Relaxed structures from a DFT study of Al(C2H5)2I adsorbed on Al/Cu-terminated η2-CuAl(001) (axes b < c < a)

They can include metastable forms and reference structures, such as a clean host or a free molecule. Learned potentials proposed many of the starting structures, and made any amorphous part.

A slab (Al61C4Cu55H10I), relaxed in rev-vdW-DF2 with the first 80 atoms held:
131
Lattice="11.861 0 0 -5.7262 10.3872 0 0 0 30" pbc="T T F"
Al 3.222 1.439 6
Cu 5.719 1.651 6.026
Al -0.295 3.516 6
Cu 2.202 3.728 6.026
Al 8.048 5.594 6
Cu -1.315 5.806 6.026
Al 4.531 7.671 6
Cu 7.028 7.883 6.026
Al 1.013 9.749 6
Cu 3.511 9.961 6.026
Al 8.217 1.863 6.053
Al 4.699 3.94 6.053
Al 1.182 6.018 6.053
Al -2.335 8.095 6.053
Al 6.008 10.173 6.053
Cu 1.074 1.818 7.314
Cu 9.417 3.895 7.314
Cu 5.9 5.973 7.314
Cu 2.382 8.05 7.314
Cu -1.135 10.128 7.314
Cu 10.333 1.429 7.399
Cu 6.815 3.507 7.399
Cu 3.298 5.584 7.399
Cu -0.219 7.662 7.399
Cu -3.737 9.739 7.399
Al 5.745 1.694 8.638
Al 2.228 3.772 8.638
Al -1.29 5.849 8.638
Al 7.054 7.926 8.638
Al 3.536 10.004 8.638
Al 2.954 0.985 8.86
Al -0.563 3.063 8.86
Al 7.78 5.14 8.86
Al 4.263 7.217 8.86
Al 0.745 9.295 8.86
Al 0.163 0.276 9.083
Al 8.507 2.353 9.083
Al 4.989 4.431 9.083
Al 1.472 6.508 9.083
Al -2.046 8.586 9.083
Cu 7.436 0.541 10.321
Cu 3.919 2.618 10.321
Cu 0.401 4.696 10.321
Cu -3.116 6.773 10.321
Cu 5.227 8.851 10.321
Cu 4.834 0.152 10.406
Cu 1.317 2.229 10.406
Cu -2.201 4.307 10.406
Cu 6.143 6.384 10.406
Cu 2.625 8.462 10.406
Al 9.552 0.107 11.668
Cu 0.189 0.319 11.694
Al 2.686 0.531 11.72
Al 6.035 2.185 11.668
Cu 8.532 2.397 11.694
Al -0.832 2.608 11.72
Al 2.517 4.262 11.668
Cu 5.015 4.474 11.694
Al 7.512 4.686 11.72
Al -1 6.34 11.668
Cu 1.497 6.551 11.694
Al 3.995 6.763 11.72
Al -4.518 8.417 11.668
Cu -2.02 8.629 11.694
Al 0.477 8.841 11.72
Cu 7.404 0.486 12.982
Cu 3.886 2.564 12.982
Cu 0.369 4.641 12.982
Cu -3.148 6.718 12.982
Cu 5.195 8.796 12.982
Cu 4.802 0.097 13.067
Cu 1.284 2.175 13.067
Cu -2.233 4.252 13.067
Cu 6.111 6.33 13.067
Cu 2.593 8.407 13.067
Al 0.214 0.362 14.305
Al 8.557 2.44 14.305
Al 5.04 4.517 14.305
Al 1.523 6.595 14.305
Al -1.995 8.672 14.305
Al 5.786 1.766 14.536
Al 2.27 3.823 14.548
Al 7.103 8.002 14.527
Al 3.577 10.072 14.536
Al -1.276 5.898 14.572
Al 3.002 1.022 14.743
Al -0.536 3.101 14.742
Al 7.778 5.2 14.737
Al 4.294 7.274 14.754
Al 0.783 9.348 14.764
Cu 10.256 1.298 16.05
Cu 6.747 3.368 16.077
Cu 0.653 5.138 16.129
Cu 3.215 5.45 16.062
Cu -0.294 7.522 16.076
Cu -3.825 9.616 16.074
Cu 7.705 0.996 16.199
Cu 4.166 3.082 16.197
Cu -2.823 7.216 16.212
Cu 5.496 9.304 16.189
Al 0.596 1.04 17.14
Al 8.975 3.114 17.132
Al 5.431 5.161 17.109
Al 1.906 7.231 17.12
Al -1.613 9.347 17.087
Cu 3.036 1.178 17.242
Cu -0.457 3.234 17.23
Cu 7.903 5.303 17.229
Al 5.514 1.335 17.318
Cu 4.366 7.381 17.256
Al 6.843 7.541 17.294
Cu 0.842 9.463 17.271
Al 3.316 9.627 17.317
Al 2.017 3.466 17.484
Al -1.463 5.538 17.551
H -0.85 7.033 19.158
Al -0.451 3.981 19.484
C -1.133 6.081 19.654
H -3.277 6.483 19.826
H 9.255 1.728 19.871
I 2.235 4.32 20.125
H -0.262 5.991 20.343
H 8.486 3.198 20.498
C -2.414 6.276 20.479
C 9.23 2.419 20.733
C -1.241 3.008 21.016
H -2.663 5.382 21.067
H -2.315 7.119 21.181
H -0.531 2.196 21.257
H 8.838 1.845 21.588
H -1.264 3.66 21.906

A slab (Al61C4Cu55H10I), relaxed in rev-vdW-DF2 with the first 80 atoms held:
131
Lattice="11.861 0 0 -5.7262 10.3872 0 0 0 30" pbc="T T F"
Al 3.222 1.439 6
Cu 5.719 1.651 6.026
Al -0.295 3.516 6
Cu 2.202 3.728 6.026
Al 8.048 5.594 6
Cu -1.315 5.806 6.026
Al 4.531 7.671 6
Cu 7.028 7.883 6.026
Al 1.013 9.749 6
Cu 3.511 9.961 6.026
Al 8.217 1.863 6.053
Al 4.699 3.94 6.053
Al 1.182 6.018 6.053
Al -2.335 8.095 6.053
Al 6.008 10.173 6.053
Cu 1.074 1.818 7.314
Cu 9.417 3.895 7.314
Cu 5.9 5.973 7.314
Cu 2.382 8.05 7.314
Cu -1.135 10.128 7.314
Cu 10.333 1.429 7.399
Cu 6.815 3.507 7.399
Cu 3.298 5.584 7.399
Cu -0.219 7.662 7.399
Cu -3.737 9.739 7.399
Al 5.745 1.694 8.638
Al 2.228 3.772 8.638
Al -1.29 5.849 8.638
Al 7.054 7.926 8.638
Al 3.536 10.004 8.638
Al 2.954 0.985 8.86
Al -0.563 3.063 8.86
Al 7.78 5.14 8.86
Al 4.263 7.217 8.86
Al 0.745 9.295 8.86
Al 0.163 0.276 9.083
Al 8.507 2.353 9.083
Al 4.989 4.431 9.083
Al 1.472 6.508 9.083
Al -2.046 8.586 9.083
Cu 7.436 0.541 10.321
Cu 3.919 2.618 10.321
Cu 0.401 4.696 10.321
Cu -3.116 6.773 10.321
Cu 5.227 8.851 10.321
Cu 4.834 0.152 10.406
Cu 1.317 2.229 10.406
Cu -2.201 4.307 10.406
Cu 6.143 6.384 10.406
Cu 2.625 8.462 10.406
Al 9.552 0.107 11.668
Cu 0.189 0.319 11.694
Al 2.686 0.531 11.72
Al 6.035 2.185 11.668
Cu 8.532 2.397 11.694
Al -0.832 2.608 11.72
Al 2.517 4.262 11.668
Cu 5.015 4.474 11.694
Al 7.512 4.686 11.72
Al -1 6.34 11.668
Cu 1.497 6.551 11.694
Al 3.995 6.763 11.72
Al -4.518 8.417 11.668
Cu -2.02 8.629 11.694
Al 0.477 8.841 11.72
Cu 7.404 0.486 12.982
Cu 3.886 2.564 12.982
Cu 0.369 4.641 12.982
Cu -3.148 6.718 12.982
Cu 5.195 8.796 12.982
Cu 4.802 0.097 13.067
Cu 1.284 2.175 13.067
Cu -2.233 4.252 13.067
Cu 6.111 6.33 13.067
Cu 2.593 8.407 13.067
Al 0.214 0.362 14.305
Al 8.557 2.44 14.305
Al 5.04 4.517 14.305
Al 1.523 6.595 14.305
Al -1.995 8.672 14.305
Al 5.806 1.756 14.507
Al 2.254 3.855 14.509
Al -1.243 5.916 14.527
Al 7.091 8 14.525
Al 3.58 10.08 14.53
Al 2.976 1.026 14.744
Al -0.537 3.104 14.749
Al 7.808 5.185 14.754
Al 4.295 7.27 14.769
Al 0.773 9.34 14.75
Cu 10.291 1.261 16.105
Cu 4.169 3.039 16.106
Cu 6.726 3.356 16.074
Cu 3.211 5.434 16.082
Cu -2.871 7.2 16.135
Cu -0.339 7.537 16.087
Cu -3.829 9.605 16.068
Cu 7.687 0.973 16.179
Cu 0.657 5.129 16.179
Cu 5.49 9.277 16.168
Al 8.94 3.057 17.097
Al 5.41 5.138 17.128
Al 1.874 7.22 17.115
Cu 3.044 1.13 17.223
Cu -0.46 3.19 17.244
Cu 0.799 9.441 17.247
Al 5.469 1.255 17.27
Al 1.972 3.313 17.256
Cu 7.871 5.283 17.254
Al -1.52 5.454 17.302
Cu 4.35 7.366 17.274
Al 6.837 7.54 17.308
Al 3.282 9.601 17.289
Al -1.714 9.216 17.405
Al 0.543 0.866 17.484
H 5.657 10.134 19.125
Al 2.357 0.823 19.48
C 0.241 0.409 19.655
H -1.034 2.186 19.761
H 4.774 2.687 20.121
I -2.304 8.69 20.069
C -0.528 1.483 20.442
H -5.065 10.043 20.358
H 2.379 2.908 20.946
C 2.914 1.943 21.014
C 4.429 2.188 21.044
H 10.564 1.033 21.09
H 4.992 1.245 21.131
H 0.138 2.08 21.08
H 4.73 2.829 21.888
H 2.581 1.471 21.955

A slab (Al61C4Cu55H10I), relaxed in rev-vdW-DF2 with the first 80 atoms held:
131
Lattice="11.861 0 0 -5.7262 10.3872 0 0 0 30" pbc="T T F"
Al 3.222 1.439 6
Cu 5.719 1.651 6.026
Al -0.295 3.516 6
Cu 2.202 3.728 6.026
Al 8.048 5.594 6
Cu -1.315 5.806 6.026
Al 4.531 7.671 6
Cu 7.028 7.883 6.026
Al 1.013 9.749 6
Cu 3.511 9.961 6.026
Al 8.217 1.863 6.053
Al 4.699 3.94 6.053
Al 1.182 6.018 6.053
Al -2.335 8.095 6.053
Al 6.008 10.173 6.053
Cu 1.074 1.818 7.314
Cu 9.417 3.895 7.314
Cu 5.9 5.973 7.314
Cu 2.382 8.05 7.314
Cu -1.135 10.128 7.314
Cu 10.333 1.429 7.399
Cu 6.815 3.507 7.399
Cu 3.298 5.584 7.399
Cu -0.219 7.662 7.399
Cu -3.737 9.739 7.399
Al 5.745 1.694 8.638
Al 2.228 3.772 8.638
Al -1.29 5.849 8.638
Al 7.054 7.926 8.638
Al 3.536 10.004 8.638
Al 2.954 0.985 8.86
Al -0.563 3.063 8.86
Al 7.78 5.14 8.86
Al 4.263 7.217 8.86
Al 0.745 9.295 8.86
Al 0.163 0.276 9.083
Al 8.507 2.353 9.083
Al 4.989 4.431 9.083
Al 1.472 6.508 9.083
Al -2.046 8.586 9.083
Cu 7.436 0.541 10.321
Cu 3.919 2.618 10.321
Cu 0.401 4.696 10.321
Cu -3.116 6.773 10.321
Cu 5.227 8.851 10.321
Cu 4.834 0.152 10.406
Cu 1.317 2.229 10.406
Cu -2.201 4.307 10.406
Cu 6.143 6.384 10.406
Cu 2.625 8.462 10.406
Al 9.552 0.107 11.668
Cu 0.189 0.319 11.694
Al 2.686 0.531 11.72
Al 6.035 2.185 11.668
Cu 8.532 2.397 11.694
Al -0.832 2.608 11.72
Al 2.517 4.262 11.668
Cu 5.015 4.474 11.694
Al 7.512 4.686 11.72
Al -1 6.34 11.668
Cu 1.497 6.551 11.694
Al 3.995 6.763 11.72
Al -4.518 8.417 11.668
Cu -2.02 8.629 11.694
Al 0.477 8.841 11.72
Cu 7.404 0.486 12.982
Cu 3.886 2.564 12.982
Cu 0.369 4.641 12.982
Cu -3.148 6.718 12.982
Cu 5.195 8.796 12.982
Cu 4.802 0.097 13.067
Cu 1.284 2.175 13.067
Cu -2.233 4.252 13.067
Cu 6.111 6.33 13.067
Cu 2.593 8.407 13.067
Al 0.214 0.362 14.305
Al 8.557 2.44 14.305
Al 5.04 4.517 14.305
Al 1.523 6.595 14.305
Al -1.995 8.672 14.305
Al 5.785 1.763 14.536
Al 2.27 3.844 14.534
Al -1.246 5.901 14.546
Al 3.587 10.08 14.525
Al 7.066 7.975 14.574
Al -0.516 3.099 14.742
Al 7.808 5.179 14.746
Al 4.26 7.277 14.736
Al 2.99 1.038 14.764
Al 0.778 9.351 14.753
Cu 6.739 3.376 16.049
Cu 10.245 1.305 16.073
Cu 3.23 5.445 16.075
Cu -2.867 7.212 16.125
Cu -0.302 7.529 16.057
Cu -3.811 9.598 16.077
Cu 7.704 0.994 16.188
Cu 4.189 3.074 16.203
Cu 0.649 5.158 16.193
Cu 5.522 9.293 16.212
Al 0.596 1.034 17.089
Al 8.94 3.117 17.139
Al 5.458 5.192 17.135
Al 1.914 7.237 17.107
Al -1.612 9.305 17.122
Cu -0.481 3.254 17.24
Cu 7.886 5.31 17.24
Cu 4.387 7.378 17.224
Cu 3.051 1.152 17.27
Al 5.525 1.317 17.318
Al 1.995 3.41 17.314
Cu 0.848 9.458 17.254
Al 3.325 9.617 17.288
Al -1.498 5.544 17.478
Al 6.889 7.625 17.57
H -4.302 9.13 19.248
Al 7.908 6.036 19.494
C 7.196 8.163 19.65
H 5.122 8.828 19.775
I -1.257 6.434 20.096
H -3.845 7.973 20.383
C 5.88 8.356 20.418
H 5.454 7.4 20.757
H 6.088 5.07 20.974
H 7.564 4.123 21.071
C 7.182 5.16 21.11
H 6.018 8.997 21.304
C 7.509 5.793 22.468
H 7.117 6.819 22.549
H 8.595 5.844 22.636
H 7.078 5.217 23.303

A slab (Al61C4Cu55H10I), relaxed in rev-vdW-DF2 with the first 80 atoms held:
131
Lattice="11.861 0 0 -5.7262 10.3872 0 0 0 30" pbc="T T F"
Al 3.222 1.439 6
Cu 5.719 1.651 6.026
Al -0.295 3.516 6
Cu 2.202 3.728 6.026
Al 8.048 5.594 6
Cu -1.315 5.806 6.026
Al 4.531 7.671 6
Cu 7.028 7.883 6.026
Al 1.013 9.749 6
Cu 3.511 9.961 6.026
Al 8.217 1.863 6.053
Al 4.699 3.94 6.053
Al 1.182 6.018 6.053
Al -2.335 8.095 6.053
Al 6.008 10.173 6.053
Cu 1.074 1.818 7.314
Cu 9.417 3.895 7.314
Cu 5.9 5.973 7.314
Cu 2.382 8.05 7.314
Cu -1.135 10.128 7.314
Cu 10.333 1.429 7.399
Cu 6.815 3.507 7.399
Cu 3.298 5.584 7.399
Cu -0.219 7.662 7.399
Cu -3.737 9.739 7.399
Al 5.745 1.694 8.638
Al 2.228 3.772 8.638
Al -1.29 5.849 8.638
Al 7.054 7.926 8.638
Al 3.536 10.004 8.638
Al 2.954 0.985 8.86
Al -0.563 3.063 8.86
Al 7.78 5.14 8.86
Al 4.263 7.217 8.86
Al 0.745 9.295 8.86
Al 0.163 0.276 9.083
Al 8.507 2.353 9.083
Al 4.989 4.431 9.083
Al 1.472 6.508 9.083
Al -2.046 8.586 9.083
Cu 7.436 0.541 10.321
Cu 3.919 2.618 10.321
Cu 0.401 4.696 10.321
Cu -3.116 6.773 10.321
Cu 5.227 8.851 10.321
Cu 4.834 0.152 10.406
Cu 1.317 2.229 10.406
Cu -2.201 4.307 10.406
Cu 6.143 6.384 10.406
Cu 2.625 8.462 10.406
Al 9.552 0.107 11.668
Cu 0.189 0.319 11.694
Al 2.686 0.531 11.72
Al 6.035 2.185 11.668
Cu 8.532 2.397 11.694
Al -0.832 2.608 11.72
Al 2.517 4.262 11.668
Cu 5.015 4.474 11.694
Al 7.512 4.686 11.72
Al -1 6.34 11.668
Cu 1.497 6.551 11.694
Al 3.995 6.763 11.72
Al -4.518 8.417 11.668
Cu -2.02 8.629 11.694
Al 0.477 8.841 11.72
Cu 7.404 0.486 12.982
Cu 3.886 2.564 12.982
Cu 0.369 4.641 12.982
Cu -3.148 6.718 12.982
Cu 5.195 8.796 12.982
Cu 4.802 0.097 13.067
Cu 1.284 2.175 13.067
Cu -2.233 4.252 13.067
Cu 6.111 6.33 13.067
Cu 2.593 8.407 13.067
Al 0.214 0.362 14.305
Al 8.557 2.44 14.305
Al 5.04 4.517 14.305
Al 1.523 6.595 14.305
Al -1.995 8.672 14.305
Al 5.793 1.769 14.529
Al 2.267 3.839 14.537
Al -1.249 5.922 14.535
Al 7.095 7.977 14.55
Al 3.553 10.056 14.567
Al 7.829 5.176 14.743
Al 4.288 7.255 14.737
Al 0.746 9.354 14.739
Al 2.986 1.042 14.754
Al -0.527 3.115 14.765
Cu 3.221 5.453 16.049
Cu 10.257 1.288 16.081
Cu 6.726 3.384 16.075
Cu -0.288 7.524 16.076
Cu 5.48 9.294 16.127
Cu -3.82 9.607 16.06
Cu 7.727 0.984 16.211
Cu 4.187 3.073 16.191
Cu 0.67 5.152 16.202
Cu -2.87 7.237 16.196
Al 0.597 0.998 17.124
Al 8.938 3.114 17.088
Al 5.422 5.196 17.142
Al 1.938 7.264 17.134
Al -1.605 9.318 17.108
Cu 7.862 5.333 17.242
Cu 4.37 7.389 17.22
Cu 0.867 9.457 17.233
Cu 3.057 1.15 17.256
Al 5.534 1.311 17.299
Cu -0.468 3.231 17.271
Al 2.008 3.396 17.321
Al -1.523 5.49 17.316
Al 6.841 7.619 17.485
Al 3.361 9.688 17.535
H 9.592 0.761 19.153
Al 4.367 8.143 19.475
C 3.667 10.194 19.685
H 1.492 10.371 19.866
H 3.936 5.113 20.064
I 7.07 8.493 20.105
H 4.553 10.195 20.358
C 2.38 10.314 20.516
H 2.562 7.07 20.917
C 4.205 5.644 20.993
C 3.665 7.082 20.99
H 8.118 0.83 21.146
H 5.304 5.622 21.074
H 2.239 9.448 21.177
H 3.802 5.052 21.83
H 3.908 7.588 21.941

A slab (Al61C4Cu55H10I), relaxed in rev-vdW-DF2 with the first 80 atoms held:
131
Lattice="11.861 0 0 -5.7262 10.3872 0 0 0 30" pbc="T T F"
Al 3.222 1.439 6
Cu 5.719 1.651 6.026
Al -0.295 3.516 6
Cu 2.202 3.728 6.026
Al 8.048 5.594 6
Cu -1.315 5.806 6.026
Al 4.531 7.671 6
Cu 7.028 7.883 6.026
Al 1.013 9.749 6
Cu 3.511 9.961 6.026
Al 8.217 1.863 6.053
Al 4.699 3.94 6.053
Al 1.182 6.018 6.053
Al -2.335 8.095 6.053
Al 6.008 10.173 6.053
Cu 1.074 1.818 7.314
Cu 9.417 3.895 7.314
Cu 5.9 5.973 7.314
Cu 2.382 8.05 7.314
Cu -1.135 10.128 7.314
Cu 10.333 1.429 7.399
Cu 6.815 3.507 7.399
Cu 3.298 5.584 7.399
Cu -0.219 7.662 7.399
Cu -3.737 9.739 7.399
Al 5.745 1.694 8.638
Al 2.228 3.772 8.638
Al -1.29 5.849 8.638
Al 7.054 7.926 8.638
Al 3.536 10.004 8.638
Al 2.954 0.985 8.86
Al -0.563 3.063 8.86
Al 7.78 5.14 8.86
Al 4.263 7.217 8.86
Al 0.745 9.295 8.86
Al 0.163 0.276 9.083
Al 8.507 2.353 9.083
Al 4.989 4.431 9.083
Al 1.472 6.508 9.083
Al -2.046 8.586 9.083
Cu 7.436 0.541 10.321
Cu 3.919 2.618 10.321
Cu 0.401 4.696 10.321
Cu -3.116 6.773 10.321
Cu 5.227 8.851 10.321
Cu 4.834 0.152 10.406
Cu 1.317 2.229 10.406
Cu -2.201 4.307 10.406
Cu 6.143 6.384 10.406
Cu 2.625 8.462 10.406
Al 9.552 0.107 11.668
Cu 0.189 0.319 11.694
Al 2.686 0.531 11.72
Al 6.035 2.185 11.668
Cu 8.532 2.397 11.694
Al -0.832 2.608 11.72
Al 2.517 4.262 11.668
Cu 5.015 4.474 11.694
Al 7.512 4.686 11.72
Al -1 6.34 11.668
Cu 1.497 6.551 11.694
Al 3.995 6.763 11.72
Al -4.518 8.417 11.668
Cu -2.02 8.629 11.694
Al 0.477 8.841 11.72
Cu 7.404 0.486 12.982
Cu 3.886 2.564 12.982
Cu 0.369 4.641 12.982
Cu -3.148 6.718 12.982
Cu 5.195 8.796 12.982
Cu 4.802 0.097 13.067
Cu 1.284 2.175 13.067
Cu -2.233 4.252 13.067
Cu 6.111 6.33 13.067
Cu 2.593 8.407 13.067
Al 0.214 0.362 14.305
Al 8.557 2.44 14.305
Al 5.04 4.517 14.305
Al 1.523 6.595 14.305
Al -1.995 8.672 14.305
Al 2.271 3.842 14.535
Al -1.249 5.917 14.541
Al 7.094 7.997 14.537
Al 3.58 10.052 14.548
Al 5.769 1.753 14.552
Al 2.954 1.041 14.734
Al 4.311 7.253 14.743
Al 0.77 9.34 14.749
Al -0.534 3.12 14.754
Al 7.816 5.189 14.766
Cu 7.698 0.973 16.119
Cu 10.253 1.295 16.058
Cu 6.738 3.358 16.096
Cu 3.21 5.461 16.075
Cu -0.294 7.534 16.057
Cu -3.804 9.599 16.077
Cu 4.202 3.06 16.19
Cu 0.673 5.15 16.196
Cu -2.847 7.226 16.197
Cu 5.476 9.312 16.197
Al 0.608 1.008 17.104
Al 8.944 3.071 17.123
Al 5.423 5.19 17.086
Al 1.906 7.274 17.143
Al -1.583 9.34 17.139
Cu 3.079 1.146 17.225
Cu 4.347 7.407 17.242
Cu 0.85 9.471 17.25
Cu -0.457 3.226 17.255
Al 2.023 3.386 17.312
Cu 7.879 5.307 17.27
Al -1.509 5.47 17.322
Al 6.824 7.566 17.319
Al 5.587 1.377 17.479
Al 3.327 9.691 17.483
H 5.172 2.586 19.098
Al 0.861 10.307 19.509
C 5.748 1.879 19.738
H 7.512 3.17 19.934
H -1.436 8.178 19.896
I 9.278 0.221 20.082
H 4.93 1.483 20.372
C 6.702 2.764 20.56
H -1.994 9.683 20.654
C -1.327 8.815 20.793
H 6.165 3.62 21.001
C 0.135 9.233 21.006
H 0.774 8.342 21.13
H 7.174 2.208 21.383
H -1.726 8.236 21.642
H 0.238 9.816 21.939
